According to r2SCAN meta-GGA, Cu2 Zn1 Zr1 (space group Fm$\bar{3}$m, No. 225) (substrate: TiN(001)) has a lattice mismatch strain with the TiN(001) substrate at the best simple match of 2.8 %, a lattice mismatch strain on TiN(001) (best symmetry-preserving match) of 2.8 %, a misfit strain for the best simple symmetry-preserving match to TiN(001) of 2.8 % and a minimum coincidence cell area A$_{min}$ on TiN(001) for misfit up to 2% of 152 Å².